Simulation summary

rhombohedral InGeTe in R3̄m
functional: r²SCAN+rVV10
reflectance at 450 nm: 44 %
reflectance at 550 nm: 38 %
reflectance at 633 nm: 36 %
reflectance at 650 nm: 36 %

monoclinic Pd₄SnTe₅ in C2/m
functional: r²SCAN+rVV10
reflectance at 450 nm: 56 %
reflectance at 550 nm: 60 %
reflectance at 633 nm: 60 %
reflectance at 650 nm: 60 %

rhombohedral Pd₃In₂Se₂ in R3̄m
functional: r2SCAN
reflectance at 450 nm: 38 %
reflectance at 550 nm: 45 %
reflectance at 633 nm: 45 %
reflectance at 650 nm: 46 %

tetragonal HfCd in P4/nmm
functional: r2SCAN
reflectance at 450 nm: 57 %
reflectance at 550 nm: 52 %
reflectance at 633 nm: 60 %
reflectance at 650 nm: 60 %

orthorhombic Sr₂Zn₃Si in Fmmm
functional: r2SCAN
reflectance at 450 nm: 34 %
reflectance at 550 nm: 59 %
reflectance at 633 nm: 66 %
reflectance at 650 nm: 67 %

tetragonal La₂Pd₃PtSb₄ in P4̄m2
functional: r2SCAN
reflectance at 450 nm: 46 %
reflectance at 550 nm: 50 %
reflectance at 633 nm: 50 %
reflectance at 650 nm: 49 %

orthorhombic La₂GeP in Cmcm
functional: r²SCAN+rVV10
reflectance at 450 nm: 37 %
reflectance at 550 nm: 37 %
reflectance at 633 nm: 37 %
reflectance at 650 nm: 37 %

rhombohedral Hf₂Co₃Ru in R3̄m
functional: r2SCAN
reflectance at 450 nm: 62 %
reflectance at 550 nm: 61 %
reflectance at 633 nm: 60 %
reflectance at 650 nm: 60 %

TiNbP in Pnma
functional: r2SCAN
reflectance at 450 nm: 50 %
reflectance at 550 nm: 55 %
reflectance at 633 nm: 57 %
reflectance at 650 nm: 57 %

tetragonal CaZn₉Al₂ in I4₁/amd
functional: r2SCAN
reflectance at 450 nm: 76 %
reflectance at 550 nm: 75 %
reflectance at 633 nm: 74 %
reflectance at 650 nm: 74 %

tetragonal Fe₂CuGa in I4/mmm
functional: r2SCAN
reflectance at 450 nm: 50 %
reflectance at 550 nm: 56 %
reflectance at 633 nm: 60 %
reflectance at 650 nm: 61 %

tetragonal Tb₂Pd₂In in P4/mbm
functional: r2SCAN
reflectance at 450 nm: 48 %
reflectance at 550 nm: 47 %
reflectance at 633 nm: 51 %
reflectance at 650 nm: 52 %

Ca3LaAl8 in R3m
functional: r2SCAN
reflectance at 450 nm: 59 %
reflectance at 550 nm: 59 %
reflectance at 633 nm: 60 %
reflectance at 650 nm: 60 %

tetragonal TlCu₄Se₃ in P4/mmm
functional: r2SCAN
reflectance at 450 nm: 34 %
reflectance at 550 nm: 30 %
reflectance at 633 nm: 34 %
reflectance at 650 nm: 34 %

rhombohedral Ba₂Ag₁₅Sn₂ in R3̄m
functional: r2SCAN
reflectance at 450 nm: 65 %
reflectance at 550 nm: 71 %
reflectance at 633 nm: 74 %
reflectance at 650 nm: 74 %

tetragonal dinickel nitride in P4/mmm
functional: r2SCAN
reflectance at 450 nm: 42 %
reflectance at 550 nm: 56 %
reflectance at 633 nm: 48 %
reflectance at 650 nm: 48 %

tetragonal SrCrCuAs₂ in I4̄m2
functional: r2SCAN
reflectance at 450 nm: 36 %
reflectance at 550 nm: 31 %
reflectance at 633 nm: 32 %
reflectance at 650 nm: 31 %

tetragonal Sr₂Pd₄AuSn₃ in P4̄m2
functional: r2SCAN
reflectance at 450 nm: 46 %
reflectance at 550 nm: 53 %
reflectance at 633 nm: 65 %
reflectance at 650 nm: 67 %

monoclinic Ca₂PtSi₂ in C2/m
functional: r2SCAN
reflectance at 450 nm: 43 %
reflectance at 550 nm: 39 %
reflectance at 633 nm: 41 %
reflectance at 650 nm: 41 %

Sc5Ru4Zn in P4/mmm
functional: r2SCAN
reflectance at 450 nm: 41 %
reflectance at 550 nm: 43 %
reflectance at 633 nm: 40 %
reflectance at 650 nm: 39 %

Y8As3PS4 in R-3m
functional: r2SCAN
reflectance at 450 nm: 24 %
reflectance at 550 nm: 17 %
reflectance at 633 nm: 6 %
reflectance at 650 nm: 4 %

SrMgGaAl2 in Imm2
functional: r2SCAN
reflectance at 450 nm: 54 %
reflectance at 550 nm: 58 %
reflectance at 633 nm: 58 %
reflectance at 650 nm: 58 %

orthorhombic Ag₃ZnAl₂ in Imma
functional: r2SCAN
reflectance at 450 nm: 69 %
reflectance at 550 nm: 73 %
reflectance at 633 nm: 76 %
reflectance at 650 nm: 77 %

orthorhombic PtAgZn₂ in Pmmm
functional: r2SCAN
reflectance at 450 nm: 47 %
reflectance at 550 nm: 62 %
reflectance at 633 nm: 73 %
reflectance at 650 nm: 75 %

La8Ga2Al in C2/m
functional: r2SCAN
reflectance at 450 nm: 67 %
reflectance at 550 nm: 67 %
reflectance at 633 nm: 65 %
reflectance at 650 nm: 64 %

BaRh3Si6 in Cmcm
functional: r2SCAN
reflectance at 450 nm: 46 %
reflectance at 550 nm: 47 %
reflectance at 633 nm: 48 %
reflectance at 650 nm: 48 %

orthorhombic Y₆Pt₂Sn in Immm
functional: r2SCAN
reflectance at 450 nm: 43 %
reflectance at 550 nm: 49 %
reflectance at 633 nm: 54 %
reflectance at 650 nm: 54 %

Na2TeCl5 in Cmcm
functional: r²SCAN+rVV10
reflectance at 450 nm: 28 %
reflectance at 550 nm: 38 %
reflectance at 633 nm: 39 %
reflectance at 650 nm: 39 %

Y3Au2Ge4 in C2/m
functional: r2SCAN
reflectance at 450 nm: 46 %
reflectance at 550 nm: 47 %
reflectance at 633 nm: 52 %
reflectance at 650 nm: 52 %

monoclinic La₃IrIn in P2₁/m
functional: r2SCAN
reflectance at 450 nm: 47 %
reflectance at 550 nm: 52 %
reflectance at 633 nm: 56 %
reflectance at 650 nm: 56 %

full-Heusler Ni2HfSn in Fm-3m
functional: r2SCAN
reflectance at 450 nm: 43 %
reflectance at 550 nm: 45 %
reflectance at 633 nm: 42 %
reflectance at 650 nm: 42 %

ErPtGa in Pnma
functional: r2SCAN
reflectance at 450 nm: 40 %
reflectance at 550 nm: 46 %
reflectance at 633 nm: 50 %
reflectance at 650 nm: 50 %